Simulation summary

[HSE06 hybrid DFT] β-Ga2O3, nearest-neighbor Zn_{Ga}–Li_{i} pair, charge +2, spin 1, on the Ga site with 4 O at a mean 1.84 Å, about Cs symmetry, nucleus: Li with 4 O at 1.87 to 1.97 Å, 1 Zn at 2.50 Å and 1 Ga at 2.51 Å, part of the defect, 1.89 Å from the atom with the most spin: smallest-magnitude principal value of the ⁷Li hyperfine tensor = -1.59 MHz, A(⁷Li) principal value (middle in magnitude) = 3.92 MHz, largest-magnitude principal value of the ⁷Li hyperfine tensor = -4.21 MHz
[LDA on r2SCAN+rVV10 geometries] FE Hf0.5Zr0.5O2(111) (Pca2_1) between (111)-oriented iridium plates with no voltage across them, 6 cation planes thick, ordered alloy, fcc Ir strained to fit the film, abrupt single-domain model, polarization counted from cubic fluorite, polarized from bottom to top, with one O vacancy just above cation plane 4 from the bottom (by its place in the cubic fluorite), on a site that is threefold in the bulk, one per 45 Å², neutral cell (remark: not checked against measurements; includes a local reversal of the film's polarization; the defect may be spread over several sites; includes a change in the film far from the defect; includes a slide or shear of the stack): uncorrected E_vac relative to O2 at 0 K = 4.02 eV
[HSE06 hybrid DFT] an As vacancy near the interface of HfO2 on Ga-terminated GaAs(001), 4.7 Å into the GaAs from interface 1, the upper cation-terminated (001) face of GaAs against HfO2, at a site bonded to 4 Ga (remark: one site in one model): net spin moment, q = -1 = 0.00 μB, minimum gallium–gallium separation across the vacancy in the -1 charge state = 2.59 Å
[HSE06 hybrid DFT] N-on-O substitutional defect near the amorphous HfO2/amorphous InGa3Zn2O8 heterointerface, 1.9 Å into the amorphous HfO2 from interface 1, at a site bonded to 3 Hf + 1 Zn, Fermi level at the VBM of amorphous InGa3Zn2O8, against N2 molecules and O2 molecules (remark: one site in one model; not checked against measurements): formation energy of the defect with charge q = 0 = 5.37 eV, formation energy of the defect with charge q = -1 = 7.49 eV
[rev-vdW-DF2] uncoated W2N(001) in the tetragonal β-Mo2N structure type, ordered monolayer of the thiol C4H10S (R-SH → RS* + ½ H2, R = butyl), surface density 5.46 molecules per nm², 1 in each cell: number of gauche defects in the tails = 0 per cell, average number of molecule–surface bonds = 2 per molecule, mean bonding distance between sulfur in the molecule and tungsten in the surface = 2.54 Å
[r2SCAN meta-GGA] amorphous In-Zn-O with In:Zn = 5:1, In atom (bonded to 6 O; 3.07 Å from the defect) at interstitial H (charge +1; as a hydroxyl; nearest metals Zn at 2.5 Å, In at 2.6 Å, In at 2.7 Å, In at 2.9 Å and In at 3.1 Å) (remark: not checked against measurements; a learned potential made the glass; without the cell's charged background, about 0.2 eV higher per unit of positive charge; with the core hole its sign may differ): In 1s binding energy shift in the initial-state approximation, relative to the In mean in the pristine film = -0.35 eV, initial-state In 1s core-level binding energy shift relative to the same atom in the defect-free structure = -0.10 eV
[LAK on r2SCAN geometries] amorphous In-Ga-O with In:Ga = 1:5, In atom (bonded to 6 O; 2.78 Å from the defect) at interstitial H (charge +1; as a hydroxyl; nearest metals Ga at 2.4 Å, Ga at 2.6 Å, Ga at 2.7 Å, In at 2.8 Å and In at 2.9 Å) (remark: such values missed their lab check, which had only other elements; a learned potential made the glass; the sign means little, as η is near 1): indium-115 quadrupolar coupling C_Q = 228 MHz
[LC-ωPBE-D3(BJ)/SMD//B3LYP-D4 with no outer waters] aqueous conversion of [Sc(C4H3O6)(H2O)4] (distorted capped trigonal prismatic, singlet, ligand bound by 1 alcohol O and 2 carboxyl O, protonated at alcohol O) to [Sc(C4H4O6)(OH)(H2O)3] (octahedral, singlet, ligand bound by 2 carboxyl O, protonated at alcohol O ×2), balanced by liquid water; ligand, in any protonation state: L-tartrate (remark: not checked against measurements): ΔG°(25 °C) = 16.2 kJ/mol